Relaxed structures from a DFT study of interstitial O near the interface of amorphous HfO2 on amorphous InGaZnO4

They can include metastable forms and reference structures, such as a clean host or a free molecule. Learned potentials proposed many of the starting structures, and made any amorphous part.

A periodic cell (Ga20Hf40In20O161Zn20), relaxed in HSE06:
261
Lattice="11 0 0 0 11 0 0 0 26.3517" pbc="T T T"
O 7.878 1.069 0.05
O 6.059 8.427 0.109
In 1.721 9.336 0.237
O 4.372 5.747 0.427
O 5.175 0.104 0.47
Ga 0.878 4.358 0.71
O 3.434 8.299 0.663
In 9.525 2.177 0.879
O 10.391 5.626 0.853
Zn 5.226 2.043 0.998
O 0.199 7.992 1.113
O 7.664 9.805 1.513
Zn 6.98 7.524 1.604
O 7.193 5.448 1.686
In 4.828 9.588 1.815
O 0.738 10.325 1.834
In 1.881 1.061 1.907
In 9.704 9.565 1.858
O 0.799 2.884 1.997
O 1.853 5.405 1.959
Zn 7.267 0.617 2.057
O 3.648 2.163 2.197
Ga 9.014 5.533 2.2
In 3.643 6.623 2.202
O 6.617 2.449 2.349
O 8.791 7.472 2.313
Ga 0.658 6.791 2.453
O 9.242 3.686 2.604
O 9.246 0.918 2.658
O 5.352 7.776 2.781
O 3.19 10.463 2.819
Zn 2.932 3.793 2.881
Zn 6.184 4.237 2.896
O 1.978 7.856 3.113
O 4.488 4.903 3.44
O 5.849 10.876 3.386
O 10.465 5.931 3.592
Ga 1.598 9.644 3.559
Zn 4.222 0.947 3.707
Zn 8.156 2.482 3.82
In 0.095 3.867 3.787
O 10.324 9.337 3.905
O 1.215 0.646 4.09
In 9.135 7.619 4.509
In 10.191 0.408 4.592
O 1.986 4.029 4.58
O 7.659 6.017 4.565
In 5.806 7.21 4.747
Ga 6.846 10.402 4.829
O 3.68 6.852 4.924
O 7.301 8.676 4.926
O 6.782 3.28 5.024
O 8.178 0.683 5.239
O 10.193 2.677 5.195
O 3.739 1.728 5.399
O 2.059 9.472 5.409
In 3.613 4.85 5.533
Ga 7.247 4.819 5.9
Zn 5.444 2.163 6.049
In 2.012 0.656 6.085
Ga 2.988 8.05 6.076
O 5.971 0.092 6.311
O 5.594 5.59 6.264
O 10.133 7.444 6.321
O 10.972 10.777 6.495
O 4.753 8.473 6.682
Zn 0.418 8.828 6.749
Ga 10.601 3.119 6.948
Ga 7.744 1 7.083
O 10.985 4.831 7.446
O 8.296 4.866 7.406
O 1.898 7.498 7.426
Ga 4.876 10.141 7.445
O 0.982 1.972 7.588
O 3.275 4.627 7.586
Ga 9.636 6.222 7.599
O 6.456 2.242 7.709
Zn 5.247 6.863 7.688
O 3.139 10.717 7.69
O 9.187 2.189 7.767
O 8.141 7.569 7.943
Zn 1.656 5.662 8.055
O 8.45 10.647 8.099
In 10.393 0.418 8.426
O 6.944 7.107 8.647
O 0.576 9.543 8.837
In 7.786 3.464 8.938
O 5.758 10.365 9.014
Zn 1.995 2.258 9.163
In 7.583 9.2 9.25
Ga 2.364 9.985 9.23
Ga 4.123 4.535 9.313
Zn 5.502 1.383 9.417
O 4.518 6.431 9.37
O 10.354 6.647 9.36
O 3.906 2.678 9.527
O 3.608 8.892 10.011
O 6.073 4.454 10.064
O 2.39 5.391 10.148
Ga 10.898 8.328 10.067
O 2.13 0.455 10.261
O 7.169 1.95 10.284
O 10.088 0.909 10.4
O 9.023 3.955 10.596
Ga 3.121 7.139 10.597
O 9.262 9.009 10.597
In 6.287 6.529 10.683
Ga 9.662 5.67 10.771
O 1.354 2.735 10.959
O 6.47 8.704 11.001
O 1.382 7.911 11.102
Ga 4.919 9.813 11.063
O 5.021 0.645 11.241
In 8.324 0.672 11.367
In 3.37 1.812 11.548
Zn 0.636 0.6 11.555
O 8.201 6.429 11.58
Zn 6.729 3.329 11.71
Ga 1.703 4.382 11.658
O 10.997 5.18 11.931
O 4.503 6.734 11.948
O 3.501 3.886 12.144
In 9.837 3.235 12.466
In 8.607 8.44 12.538
O 0.253 9.941 12.566
O 4.286 9.444 12.777
O 7.913 2.166 12.893
Ga 4.428 5.197 12.929
Ga 1.035 8.324 12.978
O 8.049 10.493 12.995
O 10.771 1.574 13.192
O 6.173 4.539 13.161
O 2.634 1.01 13.31
O 10.382 7.47 13.366
O 2 6.692 13.463
Zn 5.526 8.266 13.516
O 1.198 3.915 13.609
Zn 7.766 5.784 13.73
O 7.23 7.614 13.789
O 9.389 4.595 13.996
Zn 10.282 10.735 13.961
Hf 0.229 5.712 14.135
Zn 3.283 10.321 14.137
Hf 1.433 2.113 14.465
Hf 7.416 0.966 14.629
O 1.855 8.861 14.729
O 4.243 5.496 14.751
O 5.653 2.258 15.087
Hf 2.983 7.137 15.274
O 4.717 8.2 15.331
Hf 5.676 4.234 15.418
O 8.963 10.89 15.376
O 0.663 0.314 15.51
O 8.431 2.356 15.718
O 7.351 5.195 15.674
O 6.088 10.827 15.722
O 1.643 5.666 15.834
O 2.874 2.604 15.851
O 0.098 2.789 15.935
O 10.199 6.007 15.913
O 3.348 10.733 16.048
Hf 9.188 4.266 16.203
Hf 4.519 1.257 16.533
Hf 9.999 1.158 16.571
Hf 1.315 9.739 16.714
Hf 5.841 9.037 16.787
O 7.516 8.049 16.935
O 2.401 7.864 17.133
O 10.807 8.261 17.129
O 5.398 4.29 17.35
Hf 0.591 6.41 17.446
Hf 1.762 3.351 17.48
O 10.88 4.337 17.656
O 10.483 10.605 17.806
O 5.098 7.413 17.921
O 5.848 1.473 18.042
O 8.309 4.619 17.965
Hf 9.045 8.757 18.137
Hf 6.749 6.109 18.171
O 9.338 1.975 18.299
O 3.473 2.285 18.26
O 2.257 10.27 18.348
O 5.1 9.928 18.516
O 2.098 5.15 18.55
O 7.96 10.402 18.553
O 1.035 1.985 18.661
Hf 3.543 8.507 19.02
Hf 5.217 3.212 19.159
O 8.13 7.191 19.207
Hf 9.828 3.766 19.307
O 10.587 6.14 19.321
Hf 9.679 0.404 19.643
Hf 6.314 0.256 19.746
Hf 2.559 0.846 19.684
O 5.843 5.292 19.711
O 1.667 7.777 19.686
O 9.987 8.997 19.961
O 6.838 2.505 20.173
O 4.557 1.278 20.368
Hf 1.377 5.774 20.37
O 8.637 4.767 20.541
O 0.532 0.176 20.61
O 3 9.927 20.61
O 0.418 4.04 20.721
O 4.26 7.599 20.661
O 9.71 2.188 20.755
O 4.172 3.833 20.795
O 8.108 0.17 20.913
Hf 9.257 6.674 20.92
Hf 0.799 9.13 21.035
O 2.275 2.006 21.379
O 5.99 9.926 21.437
Hf 4.667 5.725 21.598
Hf 7.514 3.558 21.743
O 0.162 7.037 21.74
Hf 0.386 2.24 21.87
O 7.923 7.832 21.863
O 2.542 5.934 21.98
Hf 4.122 2.336 22.322
O 6.509 5.221 22.288
Hf 4.189 9.229 22.251
Hf 7.906 9.784 22.387
O 2.083 8.693 22.595
O 10.074 9.567 22.567
O 4.036 0.229 22.838
O 6.152 2.433 22.881
O 8.951 5.644 22.855
O 5.092 7.395 23.087
O 4.147 4.294 23.211
O 8.692 2.916 23.256
O 0.606 0.827 23.45
Hf 1.538 6.971 23.443
O 0.389 3.397 23.52
Hf 7.248 6.738 23.558
O 8.506 0.124 24.005
O 7.25 8.776 24.107
O 3.252 2.117 24.289
Hf 9.688 4.431 24.345
Hf 10.394 10.432 24.369
O 3.966 9.274 24.498
O 6.114 0.325 24.577
Hf 7.3 2.008 24.578
O 0.096 6.036 24.577
O 2.961 6.356 24.69
Hf 4.117 0.246 24.866
O 5.894 5.86 24.889
O 0.619 8.648 24.886
Hf 1.196 2.075 24.998
Hf 3.998 4.378 25.174
O 8.498 6.362 25.245
Hf 4.584 7.438 25.321
O 8.238 3.614 25.608
O 5.558 3.094 25.733
Hf 10.161 7.291 25.847
Hf 7.276 10.037 25.779
O 10.782 0.826 25.91
O 10.742 3.353 25.933
O 9.303 9.259 25.881
O 2.255 3.708 25.991
O 2.37 0.391 26.108
Zn 6.852 4.837 26.241

A periodic cell (Ga20Hf40In20O161Zn20, charge -1, net moment 1 μB), relaxed in HSE06:
261
Lattice="11 0 0 0 11 0 0 0 26.3517" pbc="T T T"
O 7.911 1.101 0.049
O 6.032 8.435 0.118
In 1.677 9.341 0.261
O 4.31 5.764 0.432
O 5.142 0.116 0.486
Ga 0.802 4.337 0.711
O 3.4 8.319 0.676
O 10.332 5.61 0.865
Zn 5.182 2.05 1.034
In 9.601 2.082 0.957
O 0.144 7.989 1.139
O 7.661 9.81 1.489
Zn 6.921 7.5 1.617
O 7.146 5.431 1.686
In 4.797 9.603 1.841
In 9.672 9.547 1.912
O 0.721 10.303 1.89
Zn 7.248 0.622 2.04
In 1.871 1.035 1.958
O 0.692 2.815 1.972
O 1.784 5.375 1.965
O 3.603 2.163 2.24
Ga 8.958 5.522 2.222
In 3.585 6.619 2.206
O 8.732 7.465 2.326
O 6.592 2.448 2.361
Ga 0.605 6.776 2.477
O 9.24 0.848 2.687
O 9.191 3.67 2.651
O 5.286 7.768 2.792
Zn 2.909 3.801 2.908
O 3.175 10.461 2.906
Zn 6.165 4.232 2.954
O 1.942 7.839 3.115
O 5.843 10.891 3.333
O 4.455 4.914 3.455
O 10.406 5.936 3.623
Ga 1.586 9.621 3.618
Zn 4.23 0.959 3.785
In 0.041 3.854 3.786
Zn 8.088 2.443 3.863
O 10.25 9.308 3.971
O 1.163 0.594 4.157
O 7.588 6.027 4.546
In 9.035 7.622 4.54
O 1.916 4.063 4.561
In 10.125 0.374 4.676
In 5.688 7.208 4.776
O 7.196 8.675 4.887
Ga 6.774 10.42 4.851
O 6.706 3.325 5.003
O 3.581 6.79 4.985
O 8.078 0.752 5.235
O 10.201 2.629 5.203
O 3.66 1.909 5.392
O 1.956 9.401 5.476
In 3.593 4.765 5.561
Ga 7.212 4.837 5.891
O 5.58 0.085 6.062
In 2.002 0.657 6.109
Zn 5.452 2.11 6.058
Ga 2.914 7.983 6.164
O 5.582 5.602 6.317
O 9.899 7.481 6.454
O 10.858 10.801 6.614
O 4.694 8.418 6.703
Zn 0.302 8.843 6.798
Ga 10.644 3.046 6.939
Ga 7.872 0.848 7.212
O 7.955 9.943 7.156
O 0.065 4.758 7.41
O 8.321 4.854 7.363
Ga 4.828 10.12 7.397
O 1.76 7.451 7.468
O 1.024 1.948 7.632
O 3.251 4.505 7.591
Ga 9.744 6.069 7.574
O 6.533 2.092 7.676
Zn 5.525 6.953 7.738
O 3.078 10.681 7.672
O 9.241 2.145 7.782
Zn 1.715 5.615 8.126
In 10.495 0.49 8.635
O 7.188 7.211 8.676
In 7.762 3.442 8.904
O 0.57 9.566 8.888
O 8.422 0.046 9.011
O 5.681 10.369 8.966
Zn 2.099 2.284 9.161
In 7.546 9.153 9.157
Ga 2.374 9.982 9.248
Ga 4.205 4.538 9.258
O 4.477 6.451 9.264
O 10.275 6.621 9.312
Zn 5.524 1.326 9.407
O 3.99 2.668 9.526
O 6.089 4.515 9.936
O 3.607 8.891 10.03
O 2.412 5.366 10.134
Ga 10.911 8.28 10.059
O 2.179 0.466 10.254
O 7.088 2.058 10.334
O 9.032 3.952 10.524
In 6.335 6.586 10.534
Ga 3.152 7.118 10.55
O 10.2 1.154 10.602
O 9.29 8.927 10.578
Ga 9.644 5.656 10.771
O 1.457 2.73 10.969
O 6.492 8.752 11.029
O 1.391 7.849 11.07
Ga 4.919 9.796 11.088
In 8.293 0.622 11.189
O 5.071 0.615 11.282
Zn 0.769 0.63 11.646
In 3.454 1.832 11.553
O 8.181 6.378 11.607
Zn 6.738 3.34 11.734
Ga 1.752 4.381 11.664
O 0.01 5.134 11.892
O 4.559 6.733 11.874
O 3.57 3.897 12.13
In 9.848 3.137 12.353
In 8.578 8.419 12.487
O 0.357 9.95 12.568
O 4.269 9.404 12.793
O 7.941 2.123 12.865
Ga 4.483 5.229 12.89
O 8.184 10.507 12.921
Ga 1.056 8.303 12.953
O 6.2 4.525 13.151
O 2.658 1.01 13.293
O 10.816 1.595 13.283
O 10.4 7.448 13.316
O 2.025 6.691 13.445
Zn 5.543 8.239 13.503
O 1.286 3.932 13.596
Zn 7.808 5.769 13.673
O 7.252 7.612 13.806
Zn 10.21 10.735 13.838
O 9.435 4.539 13.944
Hf 0.237 5.686 14.087
Zn 3.279 10.313 14.137
Hf 1.471 2.128 14.464
Hf 7.458 0.979 14.584
O 4.276 5.515 14.715
O 1.862 8.844 14.746
O 5.687 2.26 15.075
Hf 2.992 7.132 15.267
O 4.731 8.191 15.334
O 8.989 10.885 15.345
Hf 5.689 4.237 15.396
O 0.717 0.32 15.536
O 7.378 5.171 15.619
O 8.472 2.347 15.688
O 6.121 10.831 15.705
O 1.663 5.655 15.823
O 2.926 2.612 15.857
O 0.153 2.796 15.944
O 10.216 5.994 15.871
O 3.394 10.725 16.048
Hf 9.201 4.259 16.162
Hf 10.039 1.144 16.531
Hf 4.551 1.257 16.521
Hf 1.319 9.73 16.703
Hf 5.846 9.051 16.771
O 7.515 8.045 16.929
O 2.409 7.85 17.14
O 10.806 8.251 17.117
O 5.427 4.306 17.34
Hf 0.594 6.4 17.417
Hf 1.776 3.35 17.473
O 10.887 4.342 17.647
O 10.48 10.594 17.793
O 8.316 4.625 17.93
O 5.103 7.422 17.927
O 5.865 1.482 18.047
Hf 9.046 8.753 18.125
Hf 6.737 6.111 18.167
O 9.354 1.968 18.262
O 3.486 2.29 18.266
O 2.264 10.27 18.343
O 2.099 5.151 18.55
O 5.105 9.936 18.514
O 7.957 10.396 18.545
O 1.049 1.99 18.663
Hf 3.543 8.512 19.014
Hf 5.223 3.222 19.16
O 8.12 7.195 19.205
Hf 9.817 3.759 19.276
O 10.584 6.155 19.305
Hf 9.677 0.404 19.618
Hf 6.312 0.256 19.741
Hf 2.562 0.851 19.68
O 5.831 5.301 19.709
O 1.668 7.786 19.696
O 9.981 8.993 19.954
O 6.841 2.528 20.185
O 4.563 1.282 20.375
Hf 1.361 5.778 20.358
O 8.623 4.768 20.505
O 0.527 0.172 20.599
O 3 9.934 20.614
O 9.721 2.182 20.714
O 0.397 4.048 20.719
O 4.252 7.603 20.661
O 4.17 3.833 20.799
O 8.108 0.165 20.903
Hf 9.244 6.667 20.9
Hf 0.79 9.133 21.027
O 2.266 2.004 21.387
O 5.985 9.924 21.437
Hf 4.643 5.731 21.599
O 0.139 7.032 21.738
Hf 7.521 3.584 21.752
Hf 0.371 2.247 21.866
O 7.922 7.821 21.871
O 2.522 5.936 21.976
Hf 4.117 2.34 22.329
O 6.478 5.23 22.291
Hf 4.178 9.239 22.257
Hf 7.897 9.774 22.374
O 2.066 8.696 22.597
O 10.068 9.556 22.564
O 8.906 5.593 22.83
O 4.044 0.241 22.851
O 6.16 2.453 22.896
O 5.064 7.4 23.089
O 8.75 2.857 23.195
O 4.119 4.29 23.22
O 0.584 0.825 23.449
Hf 1.511 6.973 23.438
O 0.399 3.397 23.525
Hf 7.213 6.738 23.566
O 8.497 0.121 23.995
O 7.21 8.79 24.094
O 3.223 2.113 24.302
Hf 9.666 4.422 24.315
Hf 10.386 10.411 24.364
Hf 7.352 1.981 24.54
O 3.954 9.287 24.501
O 6.107 0.343 24.607
O 0.069 6.031 24.577
O 2.928 6.368 24.688
Hf 4.108 0.254 24.889
O 5.859 5.883 24.907
O 0.608 8.639 24.897
Hf 1.174 2.062 25.001
Hf 3.938 4.384 25.184
O 8.478 6.412 25.214
Hf 4.552 7.449 25.333
O 8.127 3.684 25.454
O 5.469 3.132 25.799
Hf 10.133 7.288 25.849
Hf 7.269 10.03 25.779
O 10.798 0.776 25.921
O 10.658 3.317 25.929
O 9.283 9.25 25.852
O 2.187 3.712 25.993
O 2.363 0.385 26.142
Zn 6.751 4.786 26.262

A periodic cell (Ga20Hf40In20O161Zn20, charge -2), relaxed in HSE06:
261
Lattice="11 0 0 0 11 0 0 0 26.3517" pbc="T T T"
O 7.953 1.118 0.042
O 6.058 8.445 0.121
In 1.68 9.362 0.304
O 4.301 5.788 0.404
O 5.123 0.12 0.508
Ga 0.796 4.32 0.721
O 3.413 8.347 0.678
O 10.338 5.602 0.844
In 9.647 2.033 0.994
Zn 5.218 2.038 1.074
O 0.146 8.008 1.163
O 7.755 9.819 1.436
Zn 6.917 7.481 1.627
O 7.156 5.41 1.67
In 4.814 9.61 1.886
In 1.943 1.031 2.023
O 0.711 2.776 1.97
O 1.777 5.377 1.956
In 9.71 9.538 1.978
O 0.771 10.316 1.987
Zn 7.301 0.587 2.098
Ga 8.964 5.514 2.208
In 3.58 6.604 2.182
O 3.656 2.153 2.341
O 8.736 7.454 2.299
O 6.617 2.418 2.402
Ga 0.62 6.783 2.506
O 9.207 3.652 2.627
O 9.29 0.825 2.739
O 5.261 7.737 2.768
Zn 2.935 3.809 2.963
Zn 6.203 4.221 2.99
O 3.21 10.475 3.014
O 1.972 7.84 3.124
O 5.952 10.81 3.313
O 4.48 4.949 3.431
O 10.395 5.935 3.61
Ga 1.625 9.609 3.708
Zn 4.398 0.947 3.839
In 0.013 3.837 3.782
Zn 8.134 2.404 3.908
O 10.249 9.288 4.011
O 1.209 0.621 4.333
O 1.854 4.105 4.543
O 7.582 5.98 4.505
In 8.984 7.608 4.533
O 7.126 8.598 4.741
In 10.122 0.345 4.77
In 5.624 7.139 4.753
O 6.771 3.347 4.985
Ga 6.707 10.349 5.022
O 3.54 6.714 5.083
O 10.153 2.615 5.206
O 8.023 0.735 5.275
O 3.75 2.377 5.419
In 3.581 4.648 5.611
O 1.84 9.337 5.556
O 5.092 0.179 5.697
Ga 7.231 4.854 5.899
Zn 5.565 2.155 6.035
In 2.304 0.914 6.087
Ga 2.876 7.957 6.228
O 5.585 5.569 6.336
O 9.84 7.463 6.454
O 4.642 8.455 6.717
O 10.32 10.645 6.733
Zn 0.238 8.86 6.792
Ga 10.617 3.013 6.946
O 6.98 10.094 7.004
Ga 7.896 0.756 7.259
Ga 4.988 10.195 7.312
O 0.063 4.72 7.413
O 8.322 4.852 7.378
O 1.715 7.439 7.539
O 1.022 1.875 7.577
Ga 9.758 6.05 7.571
O 3.152 10.775 7.619
O 6.532 2.038 7.679
O 3.205 4.495 7.654
Zn 5.473 6.976 7.706
O 9.239 2.145 7.833
Zn 1.69 5.614 8.164
O 7.157 7.248 8.626
In 10.473 0.455 8.676
In 7.758 3.428 8.893
O 0.622 9.596 8.877
In 7.428 9.204 9.045
O 8.399 10.99 8.996
O 5.494 10.423 9.088
Zn 2.078 2.278 9.155
Ga 2.436 10.032 9.169
Ga 4.191 4.554 9.282
O 4.472 6.469 9.268
O 10.295 6.61 9.3
Zn 5.491 1.366 9.431
O 3.972 2.682 9.547
O 6.082 4.523 9.938
Ga 10.932 8.293 10.026
O 3.56 8.901 10.048
O 2.208 0.484 10.235
O 2.425 5.374 10.175
O 7.088 2.066 10.325
O 9.032 3.954 10.516
In 6.335 6.609 10.497
O 9.306 8.928 10.538
O 10.201 1.15 10.63
Ga 3.14 7.139 10.557
Ga 9.65 5.657 10.759
O 1.445 2.74 10.966
O 6.493 8.773 10.992
Ga 4.913 9.852 11.038
In 8.272 0.592 11.139
O 1.363 7.819 11.082
O 5.11 0.668 11.39
Zn 0.795 0.626 11.642
In 3.459 1.843 11.562
O 8.175 6.375 11.577
Zn 6.735 3.336 11.731
Ga 1.751 4.383 11.68
O 0.001 5.13 11.896
O 4.571 6.741 11.88
O 3.566 3.895 12.162
In 9.841 3.121 12.328
In 8.557 8.416 12.419
O 0.376 9.959 12.572
O 4.259 9.416 12.754
O 7.936 2.119 12.856
Ga 4.496 5.233 12.885
Ga 1.041 8.299 12.943
O 8.192 10.506 12.894
O 6.209 4.522 13.158
O 2.626 1.005 13.281
O 10.802 1.599 13.297
O 10.387 7.448 13.317
O 2.02 6.692 13.446
Zn 5.526 8.232 13.44
O 1.279 3.934 13.603
Zn 7.812 5.781 13.665
O 7.244 7.621 13.768
Zn 10.16 10.734 13.778
O 9.426 4.537 13.941
Hf 0.226 5.691 14.079
Zn 3.279 10.311 14.11
Hf 1.458 2.126 14.462
Hf 7.449 0.988 14.561
O 4.281 5.513 14.716
O 1.863 8.844 14.747
O 5.681 2.261 15.073
Hf 2.996 7.133 15.257
O 4.738 8.19 15.303
O 8.981 10.885 15.322
Hf 5.697 4.24 15.389
O 0.727 0.332 15.549
O 7.38 5.185 15.628
O 8.46 2.347 15.678
O 6.121 10.835 15.7
O 1.67 5.656 15.823
O 2.921 2.6 15.86
O 0.138 2.799 15.945
O 10.221 5.992 15.872
O 3.401 10.72 16.031
Hf 9.209 4.253 16.152
Hf 10.032 1.133 16.509
Hf 4.555 1.252 16.518
Hf 5.851 9.045 16.741
Hf 1.335 9.737 16.692
O 7.526 8.052 16.912
O 2.425 7.852 17.137
O 10.819 8.251 17.11
O 5.435 4.301 17.336
Hf 0.606 6.402 17.41
Hf 1.784 3.348 17.473
O 10.901 4.345 17.647
O 10.486 10.592 17.78
O 8.327 4.612 17.923
O 5.117 7.419 17.908
O 5.877 1.483 18.046
Hf 6.748 6.103 18.148
Hf 9.056 8.753 18.111
O 9.363 1.959 18.25
O 3.497 2.289 18.269
O 2.279 10.279 18.338
O 2.113 5.147 18.55
O 5.121 9.934 18.496
O 7.971 10.396 18.538
O 1.059 2.003 18.681
Hf 3.56 8.514 19.005
Hf 5.239 3.222 19.162
O 8.136 7.189 19.188
Hf 9.833 3.742 19.264
O 10.601 6.162 19.298
Hf 9.699 0.398 19.608
Hf 6.329 0.254 19.729
Hf 2.575 0.854 19.684
O 5.843 5.303 19.696
O 1.684 7.788 19.691
O 9.992 9.002 19.94
O 6.859 2.535 20.19
O 4.58 1.282 20.376
Hf 1.374 5.779 20.354
O 8.634 4.758 20.484
O 0.549 0.165 20.593
O 4.268 7.599 20.647
O 3.026 9.937 20.608
O 9.751 2.171 20.699
O 0.403 4.057 20.727
O 4.188 3.831 20.802
O 8.125 0.162 20.894
Hf 9.259 6.651 20.884
Hf 0.801 9.131 21.019
O 2.281 2.003 21.399
O 6.006 9.916 21.424
Hf 4.654 5.734 21.596
O 0.15 7.03 21.73
Hf 7.548 3.591 21.76
Hf 0.384 2.256 21.877
O 7.947 7.81 21.861
O 2.536 5.939 21.972
Hf 4.138 2.337 22.339
O 6.488 5.231 22.285
Hf 4.196 9.247 22.257
Hf 7.917 9.761 22.357
O 10.097 9.543 22.549
O 2.08 8.705 22.59
O 8.913 5.561 22.808
O 4.082 0.246 22.858
O 6.194 2.454 22.906
O 5.072 7.4 23.076
O 8.814 2.832 23.164
O 4.133 4.283 23.226
Hf 1.526 6.982 23.436
O 0.6 0.826 23.453
O 0.431 3.399 23.538
Hf 7.227 6.733 23.564
O 8.524 0.11 23.975
O 7.205 8.791 24.069
O 3.23 2.1 24.311
Hf 9.686 4.423 24.309
Hf 10.418 10.383 24.355
Hf 7.422 1.948 24.515
O 3.975 9.297 24.494
O 6.131 0.353 24.634
O 0.084 6.034 24.564
O 2.943 6.382 24.675
Hf 4.132 0.256 24.913
O 5.88 5.904 24.909
O 0.65 8.636 24.913
Hf 1.187 2.043 25.018
Hf 3.926 4.394 25.192
O 8.509 6.418 25.184
Hf 4.569 7.464 25.336
O 8.098 3.704 25.374
O 9.298 9.216 25.773
Hf 7.31 10.017 25.772
O 10.826 0.725 25.928
O 5.424 3.167 25.866
O 10.647 3.285 25.935
Hf 10.153 7.286 25.852
O 2.179 3.711 25.995
O 2.385 0.396 26.179
Zn 6.733 4.758 26.261
